Within PBEsol ΔSCF on HSE06 geometries, an O atom (bonded to 3 Al at 1.75 to 1.87 Å; 3.7 Å from the defect's centre; 1.7 Å into the amorphous Al2O3 from the interface) at an O vacancy (charge 0; 3.0 Å into the amorphous Al2O3 from the interface) in a stack of amorphous ZrO2 on amorphous Al2O3 (remark: atoms' shifts narrowly missed their lab check; one small model of the interface; includes this model's interface dipole) is found to have a core-level O 1s binding-energy shift (relative to the mean line inside the amorphous ZrO2 without the defect) of 1.07 eV, an initial-state part of the O 1s shift (relative to the mean line inside the amorphous ZrO2 without the defect) of -0.04 eV and a final-state (screening) part of the O 1s shift (relative to the mean line inside the amorphous ZrO2 without the defect) of 1.11 eV. An O atom (bonded to 1 H at 1.05 Å and 2 Si at 1.72 to 1.73 Å; bonded to the added H; 4.2 Å into the amorphous SiO2 from the interface) at interstitial H (charge +1; 4.8 Å into the amorphous SiO2 from the interface) in a stack of SiO2 on Si0.75Ge0.25(001) biaxially strained to the Si lattice constant was studied in PBEsol ΔSCF on HSE06 geometries (remark: atoms' shifts narrowly missed their lab check; one small model of the interface; the alloy is an ordered stand-in), where its core-level O 1s binding-energy shift (relative to the same atom without the defect) equals 2.93 eV, its initial-state part of the O 1s shift (relative to the same atom without the defect) equals 2.95 eV and its final-state (screening) part of the O 1s shift (relative to the same atom without the defect) equals -0.02 eV. An O atom (neighbours Zn at 1.96 Å (which has 4 O), Zn at 1.96 Å (4 O), Zn at 2.01 Å (4 O), Zn at 2.02 Å (4 O)) in amorphous GaZnO_x (Ga/Zn = 1/5) (defect-free, quenched sample 7) was studied in r²SCAN ΔSCF (remark: not checked against measurements; a learned potential made the glass), where its core-level O 1s binding-energy shift (relative to its element's mean in the defect-free film) equals -0.54 eV. The O atom (of those within 4 Å) whose 1s level changes most at interstitial H (charge -1) in amorphous In-Ga-Zn oxide (In:Ga:Zn = 3:1:1) was studied in r²SCAN ΔSCF (remark: not checked against measurements; a learned potential made the glass; without the cell's charged background, about 0.2 eV higher per unit of positive charge; some sites aren't minima in HSE06; some sites include a lasting rearrangement of the glass; most sites probably have a lower form), where its core-level O 1s binding-energy shift (relative to its element's mean in the defect-free film, mean over 32 sites) equals -0.44 eV, its core-level O 1s binding-energy shift (relative to its element's mean in the defect-free film, lowest of 32 sites) equals -1.15 eV, its core-level O 1s binding-energy shift (relative to its element's mean in the defect-free film, highest of 32 sites) equals 0.71 eV, its core-level O 1s binding-energy shift (relative to its element's mean in the defect-free film, mean over the 3 sites where it's bonded to 2 In and 1 Ga) equals -0.34 eV, its core-level O 1s binding-energy shift (relative to its element's mean in the defect-free film, mean over the 4 sites where it's bonded to 2 In and 1 Zn) equals -0.82 eV and its core-level O 1s binding-energy shift (relative to its element's mean in the defect-free film, mean over the 3 sites where it's bonded to 3 In and 1 Zn) equals -0.59 eV. Within r²SCAN ΔSCF, the Ca_Zr-H_i associate in monoclinic zirconia (charge -1, atom: O with 3 Zr at 2.10 to 2.21 Å and 1 Ca at 2.29 Å, 2.3 Å from the defect) (remark: such values missed their lab check) is found to have a core-level O 1s binding-energy shift (relative to the same site in the perfect crystal) of -0.58 eV, a core-level O 1s binding-energy shift (relative to the mean over O's sites in the perfect crystal) of -0.36 eV, an initial-state part of the O 1s shift (relative to the same site in the perfect crystal) of -0.61 eV and a final-state (screening) part of the O 1s shift (relative to the same site in the perfect crystal) of 0.03 eV. An O atom (bonded to 1 Zr at 2.02 Å and 3 Ti at 2.07 to 2.12 Å; 2.9 Å from the defect's centre; 1.1 Å outside the electrode's outer plane that the polarization points towards) at Cl on O's site (1.6 Å into the orthorhombic Hf0.5Zr0.5O2 from the electrode's outer plane that the polarization points towards) in a stack of TiN(111)/orthorhombic Hf0.5Zr0.5O2/TiN(111) stack was studied in LAK ΔSCF on r²SCAN geometries (remark: atoms' shifts narrowly missed their lab check; one small model of the interface; includes a wider rearrangement of the stack; atoms move off their sites; the stack's own moments are left out; the shift's zero is unsure by a few tenths of an eV), where its core-level O 1s binding-energy shift (relative to the mean line 3 to 5.5 Å from the metal in the orthorhombic Hf0.5Zr0.5O2 without the defect) equals -0.21 eV. An O atom (bonded to 3 Al at 1.73 to 2.03 Å; 3.3 Å from the defect's centre; 2.5 Å into the amorphous Al2O3 from the interface) at a Si dangling bond (backed by two Si and one O) (charge -1; 0.6 Å into the Si from the interface) in a stack of Al2O3 film on the Si(001) substrate was studied in HSE06 ΔSCF (remark: atoms' shifts narrowly missed their lab check; one small model of the interface), where its core-level O 1s binding-energy shift (relative to the same atom without the defect) equals -0.37 eV. An O atom (neighbours Ga at 1.84 Å (which has 4 O), Zn at 1.91 Å (4 O), Zn at 1.97 Å (5 O), In at 2.63 Å (4 O); H at 2.05 Å; 2.05 Å from the defect) at an O vacancy with one H 3.1 Å away (charge -1; as H on metal; the missing O was bonded to 1 In, 2 Ga and 1 Zn; the metals nearest to the vacant site are Zn at 1.6 Å, In at 2.0 Å, Ga at 2.3 Å, In at 3.2 Å and Ga at 3.4 Å) in amorphous InGaZnO4 of low density (5.24 g/cm³) was studied in HSE06 ΔSCF on r²SCAN geometries (remark: not checked against measurements; a learned potential made the glass; it may ionize in a larger cell; metals trap two of the electrons, and in HSE06 such forms are almost never as stable as charge +1; without the cell's charged background, about 0.2 eV higher per unit of positive charge), where its core-level O 1s binding-energy shift (relative to its element's mean in the defect-free film) equals -0.53 eV. Within HSE06 ΔSCF on r²SCAN geometries, an O atom (neighbours In at 2.12 Å (which has 5 O), In at 2.17 Å (5 O), In at 2.22 Å (6 O)) in amorphous In-Zn oxide (In:Zn = 5:1) (defect-free, quenched sample 6) (remark: not checked against measurements; a learned potential made the glass) is found to have a core-level O 1s binding-energy shift (relative to its element's mean in the defect-free film) of 0.18 eV. Within r²SCAN ΔSCF, the Mg_Ga-O_As associate in cubic gallium arsenide (charge -2, atom: O with 2 Ga at 1.92 Å and 1 Mg at 1.99 Å, part of the defect) (remark: such values missed their lab check; one k-point can split like atoms by about 0.3 eV) is found to have a core-level O 1s binding-energy shift (relative to O on As's site at charge +1) of -1.35 eV, an initial-state part of the O 1s shift (relative to O on As's site at charge +1) of -1.69 eV and a final-state (screening) part of the O 1s shift (relative to O on As's site at charge +1) of 0.34 eV. An O atom (neighbours Zn at 1.91 Å (which has 3 O), Zn at 2.00 Å (5 O), Zn at 2.04 Å (4 O), Zn at 2.20 Å (5 O); 2.49 Å from the defect) at an O vacancy holding one H (charge +1; as H on metal; the missing O was bonded to 4 Zn; nearest metals Zn at 1.8 Å, Zn at 1.8 Å, Zn at 2.0 Å, Zn at 2.4 Å and Zn at 3.1 Å) in amorphous InZnO_x (In/Zn = 1/2) was studied in r²SCAN ΔSCF (remark: not checked against measurements; a learned potential made the glass; without the cell's charged background, about 0.2 eV higher per unit of positive charge), where its core-level O 1s binding-energy shift (relative to its element's mean in the defect-free film) equals 0.23 eV. Within r²SCAN ΔSCF, the Hf_Y-V_O associate in cubic yttrium oxide (Ia-3) (charge +1, on the Y site with 6 O at 2.25 to 2.33 Å, atom: O with 1 Hf at 2.09 Å and 3 Y at 2.30 to 2.37 Å, 2.1 Å from the defect) (remark: such values missed their lab check) is found to have a core-level O 1s binding-energy shift (relative to the perfect crystal) of 0.54 eV, an initial-state part of the O 1s shift (relative to the perfect crystal) of 0.68 eV and a final-state (screening) part of the O 1s shift (relative to the perfect crystal) of -0.14 eV.